Calculated properties

Calculations on the (110) surface of Ga2SiSe in I-42d (4.0 Å film) with r2SCAN yield a surface energy of 0.58 J/m². Calculations on the (100) face of monoclinic Hf2RuAu6 in C2/m, No. 12 (12.0 Å slab) with PBEsol yield a N(E) within ~0.2 eV of E_F of 0.469 states/eV per atom. With r2SCAN, we obtain for a neutral In-on-Cr antisite in CrIn2Se4 in Imma (28-atom cell) a N(E) within ~0.4 eV of E_F of 0.312 states/eV per atom, a spin polarization ratio near the Fermi energy of 30.07 %, a M_tot per cell of 11.42 μ_B and a highest spin moment of any atom of 3.608 μ_B. With SOGGA, we obtain for an antimony dopant on a ruthenium site in modified-fluorite ruthenium dioxide (1/8 substitution) a N(E) within ~0.4 eV of E_F of 0.582 states/eV per atom. With PBEsol, we obtain for the (100) face of tetragonal Sr2CuCrO3S in P4/nmm, No. 129 (5.8 Å slab) a highest spin moment of any atom of 2.346 μ_B. With PET-OMat-S (machine-learned potential), we obtain for neutral boron at an interstitial site in tetragonal Sr2Zn4GaSn3 in P-4m2, No. 115 (30-atom cell, μ_i = μ_i(pure element)) a formation energy of 2.46 eV. Calculations on orthorhombic Ir4ZnSn7 in Immm, No. 71 (pair in the close arrangement) with vdW-DF3-opt1 (remark: doubtful: it includes the strain energy of another functional's geometry) yield a pair binding energy (negative = bound) of 0.215 eV. With HSE06, we obtain for a silicon dopant on an arsenic site (site 3 of 4) in trigonal In2AlPAs2 in P3m1, No. 156 (1/16 substitution) (remark: doubtful: a missing or small moment may come from starting with too little spin, or none) a M_tot per cell of 0.000 μ_B and a highest spin moment of any atom of 0.000 μ_B. With rMS-RPBEl, we obtain for the (10-10) surface of Zr3RuRh2 in P-3m1 (11.9 Å film) a calculated band gap E_g of 0.00 eV. With AM05, we obtain for a neutral vacant copper site in tetragonal Pt2CuAl in I4/mmm, No. 139 (32-atom supercell) a N(E) within ~0.4 eV of E_F of 0.278 states/eV per atom. Calculations on a neutral Te vacancy in Sc2TeS in R3m (28-atom cell, from the pure elements) with mBEEF (remark: doubtful: it includes the strain energy of another functional's geometry) yield a formation energy of 3.43 eV. With PET-OMAD-S (machine-learned potential), we obtain for tetragonal BaInP in P4/nmm, No. 129 a mean atomic volume of 32.0 Å³ per atom. Calculations on a selenium dopant on a boron site in chalcopyrite CuBS2 (1/10 substitution) with r2SCAN yield a substitution energy of 3.88 eV. Calculations on orthorhombic WCrO4 in Cmmm, No. 65 with HSE03 (remark: not the ground state) yield a highest spin moment of any atom of 2.627 μ_B. Calculations on a neutral vacant magnesium site (site 2 of 2) in monoclinic Mg2Cd3ZnSe6 in Cm, No. 8 (36-atom supercell) with r2SCAN yield an average displacement of first-nearest-neighbor atoms away from the defect site of -0.070 Å and a largest host-atom relaxation distance of 0.110 Å. Calculations on a neutral C vacancy in Ti5NbCN5 in P3m1 (48-atom cell, from the pure elements) with PBEsol yield a formation energy of 1.13 eV. With optPBE-vdW, we obtain for the (110) face of tetragonal FeCoNi in P4/mmm, No. 123 (5.2 Å slab) a N(E) within ~0.2 eV of E_F of 1.265 states/eV per atom, a spin polarization ratio near the Fermi energy of -76.31 % and a highest spin moment of any atom of 2.930 μ_B. Calculations on rhombohedral BaPdAg2In4 in R-3m, No. 166 with PBEsol (remark: without LO-TO splitting) yield a highest phonon wavenumber at q = 0 (without LO–TO splitting) of 144 cm-1. Calculations on a neutral Nb-on-Al antisite (next to 3 Al, 12 Fe and 1 Nb) in NbFe8Al3 in P3m1 (36-atom cell, from the pure elements) with r2SCAN yield a formation energy of -0.12 eV. With HISS, we obtain for Re substituting for In in corundum-type In2O3 in R-3c (1 in 16) (remark: doubtful: the moment doesn't fit the electron count, so bands are partly filled on this k-mesh) a calculated widest gap in the density of states around E_F of 1.759 eV, a calculated E_gap (HOMO-LUMO) of 0.000 eV, a M_tot per cell of 3 μ_B and a highest spin moment of any atom of 1.864 μ_B. In the lab, undoped In2O3 (corundum type, R-3c) shows a band gap of 3.0 eV (approximate). Calculations on the (100) face of orthorhombic SrCrMn2F8 in Cmmm, No. 65 (10.5 Å slab) with AM05 (remark: not the ground state) yield a WF of 3.43 eV. Calculations on the (110) face of tetragonal Hf5MnRh4 in P4/mmm, No. 123 (9.0 Å slab) with r2SCAN+rVV10 (remark: doubtful: it includes the strain energy of another functional's geometry) yield a surface energy of 1.93 J/m². Calculations on Au3SnSb2 in I4/mmm with PBEsol yield a ΔH_f of -0.09 eV per atom. With r2SCAN, we obtain for a neutral vacant zirconium site (next to 5 N and 2 O) in monoclinic Zr5N5O2 in C2/m, No. 12 (36-atom supercell) an average displacement of first-nearest-neighbor atoms away from the defect site of 0.189 Å and a largest host-atom relaxation distance of 0.329 Å. Calculations on monoclinic Mg2PdAu6 in C2/m, No. 12 with PET-OMat-S (machine-learned potential) (remark: without LO-TO splitting) yield a highest phonon wavenumber at q = 0 (without LO–TO splitting) of 252 cm-1. Calculations on a scandium dopant on a molybdenum site (next to 4 S and 2 Se) in orthorhombic Mo3ReS4Se4 in Imm2, No. 44 (1/6 substitution) with LDA (remark: doubtful: the average over energy may be far from the value at the Fermi level itself, and can even change the other way) yield a N(E) within ~0.4 eV of E_F of 0.220 states/eV per atom. With BLYP, we obtain for the (010) surface of FrLi2As in Pmmn (14.1 Å film) a calculated band gap E_g of 0.38 eV. With r2SCAN, we obtain for Au substituting for Ir in Ti2IrSi2 in P4/mbm (1 in 8) a N(E) within ~0.4 eV of E_F of 0.469 states/eV per atom. With HSE06, we obtain for triclinic Gd2CuS2Te2O14 in P-1, No. 2 (remark: doubtful) a calculated widest gap in the density of states around E_F of 4.072 eV. With PBEsol, we obtain for the (010) face of orthorhombic Rb2TiF5 in Immm, No. 71 (12.6 Å slab) a surface energy of 0.44 J/m². Calculations on the (11-20) surface of PbMn2O6 in P-31m (4.9 Å film) with HSE12s (remark: not the ground state) yield a calculated band gap E_g of 1.81 eV. With BEEF-vdW, we obtain for Mg substituting for Si in ilmenite-type ZnSiO3 in R-3 (1 in 14) a calculated widest gap in the density of states around E_F of 3.920 eV and a calculated E_gap (HOMO-LUMO) of 0.000 eV.